With LAK + Landauer transport, we obtain for Ti at the Σ9 (221)[1-10] symmetric tilt grain boundary in fcc Rh (substituting for Rh, 2.31 solute atoms per nm²) (remark: the same calculation in r2SCAN missed its lab check on pure metals' clean boundaries; may not be converged) a change in specific resistance relative to the clean grain boundary of 0.119 fΩ m², an areal resistance of 0.515 fΩ m², a mean electron reflection probability of 54.0 % and a Landauer conductance per unit cross-sectional area of 1.047 ×10¹⁵ S/m².
Calculations on interstitial O at the asymmetric 104° grain boundary (2 -3 5)/(-1 0 -1) in MnP-type NiSi (site ranked 2 of 156 from the most stable by a learned potential, 0.79 solute atoms per nm²) with r²SCAN + Landauer transport (remark: this method missed its lab check on pure metals' clean boundaries; may depend on the cell's size; may not be converged) yield a change in specific resistance relative to the clean grain boundary of 0.21 fΩ m², an areal resistance of 2.15 fΩ m², a mean reflection coefficient for electrons arriving from the (2 $\bar{3}$ 5) grain of 54.6 %, a mean reflection coefficient for electrons arriving from the ($\bar{1}$ 0 $\bar{1}$) grain of 58.0 % and a Landauer conductance per unit cross-sectional area of 0.2620 ×10¹⁵ S/m².
Calculations on Si at the Σ7 (321)[-111] symmetric tilt grain boundary in bcc Mo (substituting for Mo, 5.38 solute atoms per nm²) with PBEsol + Landauer transport (remark: the same calculation in r2SCAN missed its lab check on pure metals' clean boundaries; the solute changed the boundary's structure; may not be converged) yield a change in specific resistance relative to the clean grain boundary of 0.406 fΩ m², an areal resistance of 1.14 fΩ m², a mean electron reflection probability of 58.5 % and a Landauer conductance per unit cross-sectional area of 0.5113 ×10¹⁵ S/m².
Calculations on O interstitial at the asymmetric 77° (9 $\bar{5}$ $\bar{4}$ $\bar{3}$)/($\bar{3}$ 8 $\bar{5}$ $\bar{7}$) grain boundary in hcp Ru (site ranked 1 of 116 from the most stable by a learned potential, 1.09 solute atoms per nm²) with LAK + Landauer transport (remark: the same calculation in r2SCAN missed its lab check on pure metals' clean boundaries) yield a change in specific resistance relative to the clean grain boundary of 0.040 fΩ m², an areal resistance of 0.752 fΩ m², a mean reflection coefficient for electrons arriving from the (9 $\bar{5}$ $\bar{4}$ $\bar{3}$) grain of 52.7 %, a mean reflection coefficient for electrons arriving from the ($\bar{3}$ 8 $\bar{5}$ $\bar{7}$) grain of 56.3 % and a Landauer conductance per unit cross-sectional area of 0.7249 ×10¹⁵ S/m².
With PBEsol + Landauer transport, we obtain for interstitial O at the asymmetric 35.4° grain boundary (1 -4 1)/(-11 -4 5) (Σ27) in fcc Cu (site ranked 12 of 91 from the most stable by a learned potential, 1.23 solute atoms per nm²) (remark: the same calculation in r2SCAN missed its lab check on pure metals' clean boundaries; the solute changed the boundary's structure) a change in specific resistance relative to the clean grain boundary of 0.126 fΩ m², an areal resistance of 0.294 fΩ m², a mean electron reflection probability of 25.0 % and a Landauer conductance per unit cross-sectional area of 0.8501 ×10¹⁵ S/m².
With r²SCAN + Landauer transport, we obtain for the CsCl-type NiAl Σ3 (111)[1$\bar{1}$0] symmetric tilt boundary with S replacing Al (7.04 solute atoms per nm²) (remark: this method missed its lab check on pure metals' clean boundaries; the solute changed the boundary's structure; may not be converged) a change in specific resistance relative to the clean grain boundary of 1.07 fΩ m², an areal resistance of 1.77 fΩ m², a mean electron reflection probability of 65.7 % and a Landauer conductance per unit cross-sectional area of 0.3705 ×10¹⁵ S/m².
With r²SCAN + Landauer transport, we obtain for Cu substituting for Mo at the (112)[1-10] symmetric tilt grain boundary in C11b MoSi2 (4.89 solute atoms per nm²) (remark: this method missed its lab check on pure metals' clean boundaries; the functionals differ widely on the added resistance; may not be converged; sensitive to the cell, as the crystal has few channels) a change in specific resistance relative to the clean grain boundary of 15.7 fΩ m², an areal resistance of 30.5 fΩ m², a mean electron reflection probability of 79.9 % and a Landauer conductance per unit cross-sectional area of 0.02618 ×10¹⁵ S/m².
With LAK + Landauer transport, we obtain for substitutional Cu on the Al site of the Σ9(221)[1$\bar{1}$0] symmetric tilt grain boundary in CsCl-type RuAl (3.75 solute atoms per nm²) (remark: the same calculation in r2SCAN missed its lab check on pure metals' clean boundaries; may not be converged) a change in specific resistance relative to the clean grain boundary of 0.367 fΩ m², an areal resistance of 1.27 fΩ m², a mean electron reflection probability of 63.6 % and a Landauer conductance per unit cross-sectional area of 0.5017 ×10¹⁵ S/m².
Calculations on the sulfur-containing Σ = 3 (112)[1$\bar{1}$0] symmetrical tilt boundary in face-centred cubic Ir (substituting for Ir, 2.76 solute atoms per nm²) with r²SCAN + Landauer transport (remark: this method missed its lab check on pure metals' clean boundaries; may not be converged) yield a change in specific resistance relative to the clean grain boundary of 0.119 fΩ m², an areal resistance of 0.694 fΩ m², a mean electron reflection probability of 58.1 % and a Landauer conductance per unit cross-sectional area of 0.8376 ×10¹⁵ S/m².